DFT results

compound & space group & theory & reflectivity at 450 nm [%] & reflectivity at 550 nm [%] & reflectivity at 633 nm [%] & reflectivity at 650 nm [%] \\
\hline
K2InAs2 & C2/m & r²SCAN+rVV10 & 33 & 32 & 31 & 31 \\
CaYIn2 & P4/mmm & r2SCAN meta-GGA & 66 & 62 & 58 & 56 \\